DFT results

Formula & Symmetry & Functional & Remark & Maximum zone-center phonon frequency (no LO-TO splitting) [cm-1] \\
\hline
ScNa₂O₆Cl & R3̄, No. 148 & SOGGA & without LO-TO splitting & 766 \\
B₂NP & P3m1, No. 156 & GGA-PBEsol & without LO-TO splitting & 960 \\